Calculated properties

We ran r²SCAN+rVV10 + harmonic transition-state theory on rescaled rev-vdW-DF2 geometries and vibrations on inward diffusive transport of fluorine at the aluminum termination of θ-CuAl2(001) (weakest-bound atom of a 5.5 atoms/nm² F adlayer (4 per supercell), from its preferred adsorption site to its preferred subsurface site in the top 2.15 Å, others still adsorbed) (remark: not checked against measurements; the saddle leads to a state with another adatom moved) and found that its log₁₀(k/s⁻¹) at 200 °C is -9.0, its log₁₀(k/s⁻¹) at 300 °C is -5.3 and its log₁₀(k/s⁻¹) at 400 °C is -2.6.
When S out-diffusion at the Al/Rh-terminated RhAl(110) surface (S coverage 1.3 nm⁻², outward, lowest-energy site at 2.15–4.3 Å depth → lowest-energy surface site) is calculated with r²SCAN+rVV10 + harmonic transition-state theory on rescaled rev-vdW-DF2 geometries and vibrations (remark: not checked against measurements; metastable, as a structure with a displaced host atom lies lower; the saddle leads to a state with a displaced host atom), the log₁₀(k/s⁻¹) at 200 °C is 11.9, the log₁₀(k/s⁻¹) at 300 °C is 12.1 and the log₁₀(k/s⁻¹) at 400 °C is 12.3.
When S diffusion toward the bulk at the Al-terminated Al3Ti(110) surface (1.4 S atoms/nm², from the most stable surface site to the most stable site 2.15–5 Å below the surface) is calculated with RPBE + harmonic transition-state theory on rescaled rev-vdW-DF2 geometries and vibrations (remark: not checked against measurements; the saddle leads to a state with a displaced host atom), the log₁₀(k/s⁻¹) at 200 °C is -38.7, the log₁₀(k/s⁻¹) at 300 °C is -29.8 and the log₁₀(k/s⁻¹) at 400 °C is -23.5.
When N diffusion toward the bulk at the Si-terminated NbSi2(10-12) surface (θ_N = 1.0 atoms/nm², lowest surface minimum → lowest subsurface minimum ≤ 2.15 Å deep) is calculated with rev-vdW-DF2 + harmonic transition-state theory (remark: not checked against measurements), the log₁₀(k/s⁻¹) at 200 °C is -6.8, the log₁₀(k/s⁻¹) at 300 °C is -3.4 and the log₁₀(k/s⁻¹) at 400 °C is -0.9.
When the reaction Ti-O + NH3 → Ti-NH2 + H-O of one molecule with one Ti-O bond in non-crystalline SrTiO3 (single site picked for low TS energy, d(Ti–O) = 1.77 Å, attacked Ti coordination 5 O, leaving O coordination 1 Ti + 3 Sr, angles to the bond at that O = 91°, 100°, 147°) is calculated with transition-state theory on r²SCAN+rVV10 (remark: not checked against measurements; a learned potential made the glass; other bonds change too; may be several orders of magnitude too high; the search is unsure in glasses with a metal; includes the molecule's move from another atom, where it may react more easily; the attacked bond doesn't fully break; no tunnelling or back reaction), the log10(k/s⁻¹) at 25 °C, with the molecule already next to the bond is 10.0.
When Cl diffusion into the Si-terminated C49-TiSi2(021) surface (axes a < c < b, 1.2 Cl atoms/nm², from its most stable site on the surface to that up to 2.37 Å deep) is calculated with RPBE + harmonic transition-state theory on rescaled rev-vdW-DF2 geometries and vibrations (remark: not checked against measurements; the real surface would probably be partly covered by its own adatoms; the saddle leads to a state with a displaced host atom), the log₁₀(k/s⁻¹) at 200 °C is -58.7, the log₁₀(k/s⁻¹) at 300 °C is -46.3 and the log₁₀(k/s⁻¹) at 400 °C is -37.7.
When outward S diffusion at Ru(10-11) (S coverage 1.5 nm⁻², outward, lowest-energy site at 2.15–4.3 Å depth → lowest-energy surface site) is calculated with BEEF-vdW + harmonic transition-state theory on rescaled rev-vdW-DF2 geometries and vibrations (remark: not checked against measurements; a host atom moved far off its site; the saddle leads to a state with a displaced host atom), the log₁₀(k/s⁻¹) at 200 °C is 9.8, the log₁₀(k/s⁻¹) at 300 °C is 10.4 and the log₁₀(k/s⁻¹) at 400 °C is 10.8.
When inward diffusion of N at the Al/Ir-terminated IrAl(110) surface (the most weakly bound atom of an adsorbed layer of 5.9 N atoms/nm² (3 per cell), with the others left on the surface, from its most stable site up to 2.15 Å deep to that 2.15 to 4.3 Å deep) is calculated with r²SCAN+rVV10 + harmonic transition-state theory on rescaled rev-vdW-DF2 geometries and vibrations (remark: not checked against measurements; the layer reconstructs the surface, and other reconstructions may be lower), the log₁₀(k/s⁻¹) at 200 °C is -14.9, the log₁₀(k/s⁻¹) at 300 °C is -10.0 and the log₁₀(k/s⁻¹) at 400 °C is -6.7.
When outward S diffusion at Nb(110) (S_sub → S_ads at 1.6 atoms nm⁻², minimum-energy sites, subsurface site taken within the first 2.15 Å) is calculated with RPBE + harmonic transition-state theory on rescaled rev-vdW-DF2 geometries and vibrations (remark: not checked against measurements; a host atom moved far off its site), the log₁₀(k/s⁻¹) at 200 °C is 11.0, the log₁₀(k/s⁻¹) at 300 °C is 11.4 and the log₁₀(k/s⁻¹) at 400 °C is 11.7.
We ran r²SCAN+rVV10 + harmonic transition-state theory on rescaled rev-vdW-DF2 geometries and vibrations on N diffusion into the Cu(110) surface (1.8 × 10¹⁴ N atoms/cm², migration from the most favorable site no deeper than 2.15 Å to the most favorable one 2.15–4.3 Å deep) (remark: the same calculation in rev-vdW-DF2 missed its lab check; a host atom moved far off its site; a whole plane shifted sideways, so it may depend on the slab's size) and found that its log₁₀(k/s⁻¹) at 200 °C is 0.2, its log₁₀(k/s⁻¹) at 300 °C is 2.4 and its log₁₀(k/s⁻¹) at 400 °C is 4.0.
When F diffusion toward the bulk at the Sc-terminated ScSi(010) surface (cell axes with c < a < b, adsorbed F at 5.2 nm⁻² (3/cell), least-bound atom only, rest left on the surface, inward from its best surface site to its best site in the top 2.15 Å) is calculated with rev-vdW-DF2 + harmonic transition-state theory (remark: not checked against measurements; a lower route may have been missed; the saddle leads to a state with another adatom moved), the log₁₀(k/s⁻¹) at 200 °C is -19.4, the log₁₀(k/s⁻¹) at 300 °C is -13.9 and the log₁₀(k/s⁻¹) at 400 °C is -10.1.
We ran r²SCAN+rVV10 + harmonic transition-state theory on rescaled rev-vdW-DF2 geometries and vibrations on inward diffusion of H at the Mo(111) surface (the most weakly bound atom of an adsorbed layer of 9.7 H atoms/nm² (5 per cell), with the others left on the surface, from its most stable site up to 2.15 Å deep to that 2.15 to 4.3 Å deep, no tunneling) (remark: not checked against measurements) and found that its log₁₀(k/s⁻¹) at 200 °C is 11.4, its log₁₀(k/s⁻¹) at 300 °C is 11.7 and its log₁₀(k/s⁻¹) at 400 °C is 12.0.